V5Zn (Cmmm, no. 65) by r2SCAN meta-GGA -> a-axis lattice constant 4.320 angstrom, b 12.13 angstrom, c lattice constant 3.049 angstrom, crystal density 6.654 g/cm3, mean NN distance 2.498 angstrom, mean V–neighbor distance (8 nearest neighbors) 2.580 angstrom
Ti2In (Cmcm, no. 63), -2.25% biaxial strain parallel to (001) by r2SCAN meta-GGA -> a-axis lattice constant 3.063 angstrom, b 14.22 angstrom, c lattice constant 4.894 angstrom, crystal density 6.560 g/cm3, mean NN distance 2.751 angstrom, minimum first-shell coordination distance d_min of In 2.820 angstrom
Ga3AlBAs5 (Imm2, no. 44) by r2SCAN meta-GGA -> a-axis lattice constant 3.863 angstrom, b 3.873 angstrom, c lattice constant 27.89 angstrom, crystal density 4.948 g/cm3, mean NN distance 2.365 angstrom
ordered Ge0.25Si0.75 (P-6m2, no. 187) by r2SCAN meta-GGA -> a-axis lattice constant 3.865 angstrom, c lattice constant 12.79 angstrom, crystal density 3.149 g/cm3, mean NN distance 2.368 angstrom
La2MnCoSi6 (Amm2, no. 38), -0.75% biaxial strain parallel to (001) by r2SCAN meta-GGA -> a-axis lattice constant 5.883 angstrom, b 5.867 angstrom, c lattice constant 9.801 angstrom, crystal density 5.500 g/cm3, mean NN distance 2.426 angstrom, minimum first-shell coordination distance d_min of Si 2.253 angstrom
Zr3S4Te2 (P3m1) by r2SCAN+D3(BJ) -> a-axis lattice constant 3.763 angstrom, c lattice constant 18.61 angstrom, crystal density 4.783 g/cm3, mean NN distance 2.637 angstrom
Cs2MnCl5Br (I4mm, no. 107) by HSE06 hybrid DFT -> a-axis lattice constant 7.503 angstrom, c lattice constant 10.40 angstrom, crystal density 3.279 g/cm3, mean NN distance 2.626 angstrom
Hg2Zn3Se4Te (R3m, no. 160), -1% biaxial strain parallel to (0001) by r2SCAN meta-GGA -> a-axis lattice constant 4.167 angstrom, c lattice constant 52.30 angstrom, crystal density 6.593 g/cm3, mean NN distance 2.531 angstrom, minimum first-shell coordination distance d_min of Hg 2.632 angstrom, largest Hg–ligand distance in the first coordination shell 2.649 angstrom
MgCd2BeS4 (Pm, no. 6) by r2SCAN meta-GGA -> a-axis lattice constant 6.476 angstrom, b 3.910 angstrom, c lattice constant 6.859 angstrom, crystal density 3.695 g/cm3, mean NN distance 2.309 angstrom, ∠(a, c) of the conventional cell 90.03 degrees
SnGeSi4 (I-4m2, no. 119), -2.25% biaxial strain parallel to (001) by r2SCAN meta-GGA -> a-axis lattice constant 3.905 angstrom, c lattice constant 17.34 angstrom, crystal density 3.815 g/cm3, mean NN distance 2.393 angstrom, minimum first-shell coordination distance d_min of Sn 2.537 angstrom, largest Sn–ligand distance in the first coordination shell 2.537 angstrom
zinc blende AlP, +2.4% strain applied along the [111] axis by r2SCAN meta-GGA -> a-axis lattice constant 5.506 angstrom, crystal density 2.307 g/cm3, mean NN distance 2.377 angstrom, minimum first-shell coordination distance d_min of Al 2.377 angstrom, largest Al–ligand distance in the first coordination shell 2.405 angstrom, mean strain normal to the load axis -0.464 % [measured: unstrained AlP (F-43m): a = 5.451 Å (300 K); unstrained AlP (cubic, F-43m): density = 2.4 g/cm³ (300 K)]
MgTi2C (R-3m, no. 166) by r2SCAN meta-GGA -> a-axis lattice constant 3.089 angstrom, c lattice constant 22.30 angstrom, crystal density 3.571 g/cm3, mean NN distance 2.353 angstrom
Cs2LiScCl6 (Fm-3m, no. 225), at 1 gigapascals by r2SCAN meta-GGA -> a-axis lattice constant 10.15 angstrom, crystal density 3.364 g/cm3, mean NN distance 2.719 angstrom, avg. NN distance at the Sc site (6 neighbors) 2.489 angstrom
Nb3TiC4 (Cmmm, no. 65) by DFT (PBEsol) -> a-axis lattice constant 6.244 angstrom, b 8.828 angstrom, c lattice constant 3.121 angstrom, crystal density 7.232 g/cm3, mean NN distance 2.196 angstrom
Ca3BeN2O (P4/mmm) by r2SCAN meta-GGA -> a-axis lattice constant 3.512 angstrom, c lattice constant 8.126 angstrom, crystal density 2.871 g/cm3, mean NN distance 1.998 angstrom
Ca2MgPd2 (C2/m, no. 12) by r2SCAN meta-GGA -> a-axis lattice constant 7.311 angstrom, b 8.889 angstrom, c lattice constant 4.312 angstrom, crystal density 4.655 g/cm3, mean NN distance 2.836 angstrom, mean Mg–neighbor distance (4 nearest neighbors) 2.665 angstrom